| Compound | Symmetry | Method | Closest contact distance among atoms other than hydrogen [Å] |
|---|---|---|---|
| SnGeSi | C2/m, No. 12 | DFT (PBEsol) | 2.351 |
| Si | C2/m, No. 12 | DFT (PBEsol) | 2.316 |
| Ge2Si3 | C2/m | DFT (PBE) | 2.374 |